Simulation summary

| formula | symmetry | case | method | remark | result |
|---|---|---|---|---|---|
| BiRhTeO6 | P-31c | electrons | r2SCAN + spin-orbit coupling | The undoped crystal's own electrons and holes change the coefficient by 10 μV/K or more up to 10¹⁸ per cm³ at 900 K, and the second set's often at heavier doping and lower temperature too. Those values hang on the gap, and on giving electrons and holes the same relaxation time. r2SCAN usually makes a gap too narrow. HSE06 gives these bands a gap of 2.36 eV | thermopower S with 1e+18 carriers/cm³ at 900 K -675 uV/K; thermopower S with 1e+19 carriers/cm³ at 900 K -520 uV/K; thermopower S with 1e+20 carriers/cm³ at 900 K -323 uV/K; thermopower S with 1e+21 carriers/cm³ at 900 K -133 uV/K |
| cobalt carbonate | Pnma | T = 600 K | r2SCAN+U | - | 3rd-order/2nd-order force ratio in percent for thermal displacements with classical statistics 18; four-phonon percentage of the total scattering rate of heat-carrying phonons 15; percentage contribution of tunneling to thermal conductivity 16 |
| KTbS2 | R-3m | T = 300 K | r2SCAN+rVV10 | - | grain-interior phonon thermal conductivity parallel to a at 100 nm grain size 4.5 W/m-K; κL ∥ b (within one 100 nm grain) 4.5 W/m-K; c-axis lattice thermal conductivity of a single 100 nm grain 1.7 W/m-K |
| ScIn2AlO6 | R3 | - | DFT (r2SCAN) | - | Psp 83.8 μC/cm²; upper-bound estimate of the polarization reversal barrier Eb 90.0 meV per atom; upper bound on the polar well depth 54.2 meV per atom; ideal polarisation reversal field (upper limit) 51.3 MV/cm; energy of the nonpolar reference structure relative to the polar phase 54.2 meV per atom |